Simulation summary

## bixbyite In2O3, manganese-for-indium substitution (Mn_In), charge 0, spin 2, on the In site with 6 O at a mean 2.19 Å, about C2 symmetry, nucleus: In with 6 O at 2.14 to 2.25 Å, 3.39 Å from the atom with the most spin, mean of 2 alike
DD-PBE0 on HSE06 geometries results
indium-115 quadrupole coupling constant eQV_zz/h: -132 MHz
spin density integrated over the atom's Voronoi cell: 0.002 electrons

## ZnGaInO4 [P2/m, #10], complex formed by interstitial oxygen and hydrogen at an interstitial site (O_i–H_i), Ga and Zn ordered in rows, charge 0, spin 1/2, about C1 symmetry, nucleus: In with 6 O at 2.16 to 2.24 Å, 5.07 Å from the atom with the most spin
HSE06 hybrid DFT results
remark: this charge is never the stable one
indium-115 quadrupole coupling constant eQV_zz/h: 199 MHz
asymmetry parameter η: 0.48
spin density integrated over the atom's Voronoi cell: 0.000 electrons